First-principles data

When an In atom (with a share of the trapped electrons; neighbours O at 2.07, 2.15 and 2.42 Å; nearest metal Zn at 2.80 Å; 2.72 Å from the defect) at interstitial H (charge -1; as a hydroxyl; nearest metals Zn at 2.5 Å, Zn at 2.6 Å, In at 2.7 Å, In at 2.8 Å and Zn at 2.9 Å) in amorphous 1:1:4 indium-gallium-zinc oxide is calculated with r²SCAN ΔSCF (remark: not checked against measurements; a learned potential made the glass; it may ionize in a larger cell; metals trap two of the electrons, and in HSE06 such forms are almost never as stable as charge +1; without the cell's charged background, about 0.2 eV higher per unit of positive charge), the In 3d core-level binding energy shift relative to the In average in the defect-free film is -0.50 eV. When an O atom (bonded to 1 In and 3 Zn; 3.51 Å from the defect) at interstitial H (charge -1; as a hydroxyl; nearest metals Zn at 2.3 Å, In at 2.5 Å, In at 2.6 Å, In at 2.8 Å and In at 2.8 Å) in amorphous ternary oxide containing indium and zinc in a mole ratio of 1 to 1 is calculated with r2SCAN meta-GGA (remark: not checked against measurements; a learned potential made the glass; metals trap two of the electrons, and in HSE06 such forms are almost never as stable as charge +1; includes a lasting rearrangement of the glass; without the cell's charged background, about 0.2 eV higher per unit of positive charge; with the core hole its sign may differ), the O 1s binding energy shift without final-state effects, relative to the O average in the defect-free film is 0.18 eV and the defect-induced initial-state shift in the O 1s binding energy of the same atom is 0.08 eV. We ran HSE06 hybrid DFT on molybdenum at the aluminum position (Mo_Al) in alpha-aluminium oxide (#167) (lowest formation energy configuration for each q) (remark: not checked against measurements) and found that its defect relaxation volume in charge state +1 at E_F = E_VBM is 8.0 Å³ and its defect relaxation volume in charge state +1 at E_F = E_CBM is 16.2 Å³. We ran optB88-vdW//rev-vdW-DF2 on Al(iPr-amd)(C2H5) adsorbed on Al/Co-terminated CoAl(110) (iPr-amd: N,N'-diisopropylacetamidinate) (remark: the same calculation in rev-vdW-DF2 missed its lab check) and found that its formation energy relative to Al(s), CH₄(g), NH₃(g) and H₂(g) is 4.64 eV. When an O atom (bonded to 3 Hf at 2.12 to 2.42 Å and 1 Ti at 2.14 Å; 2.5 Å from the defect's centre; 2.2 Å into the amorphous HfO2 from the electrode's outer plane) at an O vacancy (4.3 Å into the amorphous HfO2 from the electrode's outer plane) in a stack of metal-insulator-metal stack (amorphous HfO₂, TiN(001) electrodes) is calculated with r²SCAN ΔSCF (remark: atoms' shifts narrowly missed their lab check; one small model of the interface; the stack has a lower, rebuilt form; the shift's zero is unsure by a few tenths of an eV), the ΔBE(O 1s) vs. the defect-free a-HfO₂ average at 3–5.5 Å from the metal is -0.39 eV. When gaseous SiMe3(NiPr2) (name: (diisopropylamino)trimethylsilane) is calculated with binary-encounter-Bethe (BEB) theory on Hartree-Fock orbitals with an ωB97M-V threshold (remark: not checked against measurements), the maximum of the total ionization cross section σ_ion(E) for electron collisions is 29.8 Å² and the electron energy at the ionization cross section maximum is 74 eV. When the bond scission of adsorbed SiH₂Cl₂ that gives SiHCl₂* and H* on rhodium (211) is calculated with optB88-vdW//rev-vdW-DF2 (remark: the same calculation in rev-vdW-DF2 missed its lab check; it probably has a faster way to split; the saddle is mainly another motion than the bond's breaking; further bonds break past the saddle), the forward activation barrier from the adsorbed reactant is 0.12 eV and the TS energy vs. gas-phase reactant is -0.80 eV. We ran r²SCAN+rVV10 on a freestanding HfO₂ membrane with (001) faces and 6 cation layers, derived from the monoclinic P21/c polymorph (added O coverage of 2 per 26 Å² on each face, bound as peroxide) (remark: the same calculation in HSE06 missed its lab check; the k-mesh can miss a band edge) and found that its IP (bulk VBM, average of both sides) is 8.90 eV. We ran rev-vdW-DF2//r²SCAN+rVV10 on the reaction MoO2Cl2 → MoOCl2* + O* (dissociative adsorption) on clean aluminum (111) surface (1.10 nm² simulation cell) (remark: r2SCAN+rVV10 missed its lab check on barriers; a barrierless path may exist; a higher saddle may lie on the way; a lower path may exist; other bonds change too; the saddle covers only a later part of the step) and found that its E_TS − E(separated reactants) is -2.92 eV and its barrier for the reverse reaction is 1.13 eV. We ran r²SCAN+rVV10//rev-vdW-DF2 on SiCl₂F₂ adspecies on the Si termination of NbSi₂(101̄2) (remark: the same calculation in rev-vdW-DF2 missed its lab check on binding energies) and found that its harmonic ΔG_ads at 200 °C, 10 Pa is 0.86 eV, its harmonic ΔG_ads at 300 °C, 10 Pa is 1.10 eV and its harmonic ΔG_ads at 400 °C, 10 Pa is 1.33 eV. We ran HSE06 hybrid DFT on interstitial H in amorphous In-Ga-Zn oxide (In:Ga:Zn = 2:1:3) (28 sampled sites that can trap electrons, Fermi level at the conduction band minimum) (remark: a learned potential made the glass) and found that its fraction of sites with stable charge state +1 is 100 %. We ran PBE0-D3(BJ) on gaseous Ti(vinyl)(NMe2)3 and found that its d(Ti-C), centre to ligand is 2.104 Å, its d(Ti-N), centre to ligand is 1.884 Å, its IAO charge on the central Ti is 1.30 e and its central-atom Ti charge from Bader charge analysis is 2.07 e. We ran transition-state theory on r²SCAN+rVV10 on one CO2 molecule in non-crystalline SiOCN with 11 atom % H (represented by Si₄₀O₄₀N₁₈C₁₀H₁₄) (at one cell's bottleneck, in a ring of 11 Si, 1 C, 3 N and 7 O atoms, centred 2.17 Å from the nearest atom of the undisturbed glass, closest contact C to H 2.32 Å) (remark: not checked against measurements; the glass is a bond-switching model; for the intact gas, which may also react with the glass; uncertain by an order of magnitude or more; a real film may be far more permeable) and found that its cell-specific log10 permeability (mol/(m s Pa), dilute gas, T = 200 °C) is -15.5 and its cell-specific log10 permeability (mol/(m s Pa), dilute gas, T = 400 °C) is -15.4. We ran rev-vdW-DF2 on the reaction 3 Rh(acac)3(g) + 4/3 Si3H8(g) → Rh3Si4(s) + 9 CH3CCH(g) + 63/8 CH2CO(g) + 9/4 CO2(g) + 16/3 H2(g) + 45/8 H2O(g) (acac: acetylacetonate) (remark: this method missed its lab check, putting depositions too far uphill) and found that its electronic contribution to the reaction energy is 22.37 eV, its Gibbs free energy change at 200 °C for gaseous reactants and products each at 1 bar is 0.59 eV, its Gibbs free energy change at 300 °C for gaseous reactants and products each at 1 bar is -3.46 eV and its Gibbs free energy change at 400 °C for gaseous reactants and products each at 1 bar is -7.49 eV. We ran PBE0-D3(BJ)//ωB97X-D3(BJ) on gaseous YBr3 (name: yttrium tribromide) (remark: not checked against measurements) and found that its first vertical ionization energy is 10.15 eV, its adiabatic ionization potential is 9.69 eV, its vertical electron affinity is 1.58 eV, its AEA is 1.68 eV and its vertical detachment energy of the anion is 1.80 eV. We ran r²SCAN with semicore states on an In atom (bonded to 6 O at 2.05 to 2.39 Å) in amorphous 4:1:1 indium-gallium-zinc oxide (no defects, quench #4) (remark: such values missed their lab check, which had only other elements; a learned potential made the glass) and found that its quadrupole coupling constant C_Q of ¹¹⁵In is -240 MHz.